DFT results

Nb₂STe₃, isolated sheet by optB86b-vdW → calculated band gap 0.0 eV
monoclinic AlGa₂InP₄ (space group #8) by HSE06@PBE → calculated band gap 2.0 eV
Ni2Cu3 (space group C2/m), (001) surface, 4.0 Å film by PBE → calculated band gap 0.0 eV
CuPt-ordered AlAs₂Ga (space group #160) by HSE06 → calculated band gap 1.9 eV
HfO2, (100) film, about 7 Å thick, with Se for the outermost O by optB88-vdW → calculated band gap 0.0 eV
zinc-blende GaAs (space group F-43m), (110) surface, 16.0 Å film by HSE06@PBE → calculated band gap 1.5 eV [experiment: bulk GaAs (F-43m): band gap 1.43 eV (bulk)]
cubic Co₂FeSi(110) slab (space group #225), t_film = 4.0 Å by LDA → calculated band gap 0.0 eV
half-Heusler LuNiSb(110) slab (space group #216), t_film = 8.7 Å by r²SCAN → calculated band gap 0.0 eV
Ge2Sb2Te5 (space group Cm), (010) surface, 12.0 Å film by SCAN → calculated band gap 0.5 eV [experiment: bulk Ge2Sb2Te5 (phase not stated): optical gap 0.5 eV (polycrystal, optical absorption)]
monoclinic Al₂As₅GaIn₂(010) slab (space group #8), t_film = 8.3 Å by LDA → calculated band gap 1.1 eV
monoclinic Bi₃SbTe₆ (space group #8), isolated sheet, 2-layer by HSE06 → calculated band gap 0.8 eV
triclinic Ga₂Ge₃Na₂O₁₂Si (space group #1) by HSE06@PBE → calculated band gap 5.0 eV
tetragonal NiRu(101) slab (space group #123), t_film = 17.0 Å by PBE → calculated band gap 0.0 eV
rock-salt CaS (space group Fm-3m), (001) surface, 5.6 Å film by PW91 → calculated band gap 2.7 eV [experiment: bulk CaS (Fm-3m): band gap 4.4 eV]
Si2GeN4 (space group P21/m), (010) surface, 7.5 Å film by PBE → calculated band gap 1.0 eV
hexagonal vanadium nitride (VN) (space group #186), (11-20)-oriented surface, t_film = 4.5 Å by PBEsol → calculated band gap 0.0 eV [experiment: bulk VN (NaCl type, Fm-3m): band gap 0 eV (a metal, no gap)]